Simulation summary

When PuIr$_2$B$_2$C (I4/mmm) is calculated with time-dependent LDA, the main peak of electron energy loss by TDDFT is 32.2 eV.

When Cs$_2$LiRhCl$_6$ (Fm-3m) is calculated with time-dependent LDA, the main peak of electron energy loss by TDDFT is 23.2 eV.

We ran time-dependent LDA on SbCl$_3$ (P6$_3$/m) and found that its main peak of electron energy loss by TDDFT is 18.7 eV.

When Li$_4$PCl (I4$_1$/a) is calculated with time-dependent LDA, the main peak of electron energy loss by TDDFT is 15.5 eV.

When polar LiOsO$_3$ is calculated with time-dependent r²SCAN, the main peak of electron energy loss by TDDFT is 28.3 eV.

When EuB$_6$ (Pm-3m) is calculated with time-dependent LDA, the main peak of electron energy loss by TDDFT is 19.5 eV.

We ran time-dependent LDA on ULi2Cl6 (P-31m) and found that its main peak of electron energy loss by TDDFT is 20.6 eV.

We ran time-dependent LDA on LiAlS4 (P21/c) and found that its main peak of electron energy loss by TDDFT is 20.0 eV.

We ran time-dependent r²SCAN on Ru$_2$B$_3$ (P6$_3$/mmc) and found that its main peak of electron energy loss by TDDFT is 27.6 eV.

When La$_3$MgAlSe$_7$ (P6$_3$) is calculated with time-dependent r²SCAN, the main peak of electron energy loss by TDDFT is 16.5 eV.

When HfIr$_2$B$_2$C (I4/mmm) is calculated with time-dependent LDA, the main peak of electron energy loss by TDDFT is 25.0 eV.

We ran time-dependent LDA on alpha-NaAlO2 (R-3m) and found that its main peak of electron energy loss by TDDFT is 23.5 eV.

We ran time-dependent LDA on VBe4C3 (R-3m) and found that its main peak of electron energy loss by TDDFT is 23.9 eV.

We ran time-dependent LDA on MgS$_2$ (Pnnm) and found that its main peak of electron energy loss by TDDFT is 18.9 eV.

We ran time-dependent LDA on V$_2$CP MAX phase (P6$_3$/mmc) and found that its main peak of electron energy loss by TDDFT is 23.3 eV.

When Re$_2$Si (Pnma) is calculated with time-dependent r²SCAN, the main peak of electron energy loss by TDDFT is 26.0 eV.

We ran time-dependent LDA on Re$_2$Pt$_4$Si (P4/mmm) and found that its main peak of electron energy loss by TDDFT is 29.1 eV.

We ran time-dependent LDA on Os$_3$Be (P6$_3$/mmc) and found that its main peak of electron energy loss by TDDFT is 29.4 eV.

We ran time-dependent LDA on MnP-type IrSi (Pnma) and found that its main peak of electron energy loss by TDDFT is 24.0 eV.

We ran time-dependent LDA on Li$_2$AlBS$_4$ (I-4) and found that its main peak of electron energy loss by TDDFT is 19.1 eV.

We ran time-dependent r²SCAN on OsRhIr6 (Fm-3m) and found that its main peak of electron energy loss by TDDFT is 33.9 eV.

We ran time-dependent LDA on CLYC (Cs$_2$LiYCl$_6$) and found that its main peak of electron energy loss by TDDFT is 21.1 eV.

When LiCaSnN (I4mm) is calculated with time-dependent r²SCAN, the main peak of electron energy loss by TDDFT is 14.2 eV.

When RbCl$_4$ (I4$_1$/amd) is calculated with time-dependent LDA, the main peak of electron energy loss by TDDFT is 23.4 eV.

We ran time-dependent LDA on B1 HfN and found that its main peak of electron energy loss by TDDFT is 22.8 eV.

We ran time-dependent r²SCAN on Re$_8$RuAl$_2$Si$_3$ (P4/mmm) and found that its main peak of electron energy loss by TDDFT is 26.1 eV.

When W$_2$ReB$_{12}$ (Cmcm) is calculated with time-dependent r²SCAN, the main peak of electron energy loss by TDDFT is 26.4 eV.

When LiGdS$_2$ (R-3m) is calculated with time-dependent LDA, the main peak of electron energy loss by TDDFT is 17.2 eV.

We ran time-dependent LDA on Al$_3$PS$_6$ (R-3) and found that its main peak of electron energy loss by TDDFT is 20.1 eV.

We ran time-dependent r²SCAN on Ba$_2$AlNbO$_6$ (Fm-3m) and found that its main peak of electron energy loss by TDDFT is 28.1 eV.

When ReOsB$_4$ (P-6m2) is calculated with time-dependent LDA, the main peak of electron energy loss by TDDFT is 28.1 eV.

When WBeB (P-6m2) is calculated with time-dependent LDA, the main peak of electron energy loss by TDDFT is 25.1 eV.